RPBE-D3//r2SCAN+rVV10 gives trisilylamine adsorbed on bare wurtzite ZnO(10-10) (associative (non-dissociative) adsorption at 0.75 nm⁻²) (remark: not checked against measurements; at best metastable, as a reacted form is lower in r2SCAN+rVV10) an adsorption energy E$_{ads}$ (negative = exothermic) of -1.34 eV.
optB88-vdW//rev-vdW-DF2 gives Al(dmap)Cl2 adsorbed on Al/Cu-terminated θ-CuAl2(101) (dmap: 1-dimethylamino-2-propoxide) (remark: the same calculation in rev-vdW-DF2 missed its lab check) an E$_{ads}$ (negative if bound) of -1.77 eV and a formation energy with respect to solid Al and gas-phase CH$_{4}$, H$_{2}$O, NH$_{3}$, HCl and H$_{2}$ of -1.65 eV.
HSE06-D3//r2SCAN+rVV10 gives Si$_{2}$H$_{6}$ on GaN(0001) where each top Ga atom carries either NH$_{2}$ (three in four) or NH$_{3}$ (one in four) (associative (non-dissociative) adsorption at 0.95 nm⁻²) (remark: not checked against measurements; the slab has an unscreened polarization field) an adsorption energy E$_{ads}$ (negative = exothermic) of -0.39 eV.
rev-vdW-DF2 predicts that SiH(CH$_{3}$)$_{3}$ on the (110) surface of molybdenum precovered with 10.7 fluorine atoms per nm² (surface cell area 1.12 nm²) (remark: this method missed its lab check on clean surfaces; the layer rearranges into a higher form than its reference, and a lower one may exist; the layer has a lower arrangement that the search missed) has an E$_{ads}$ (negative if bound) of -1.12 eV.